When ScZr2N2 (Immm, orthorhombic) is calculated with r2SCAN, the interband ε2 at 3 eV is 9.7 and the interband ε2 at 5 eV is 5.2.

We ran r2SCAN on Y3Zn9Al2 (Immm) and found that its interband ε2 at 0.5 eV is 77, its interband ε2 at 0.75 eV is 62, its interband ε2 at 1 eV is 42, its interband ε2 at 1.25 eV is 31, its interband ε2 at 1.5 eV is 26 and its interband ε2 at 2 eV is 18.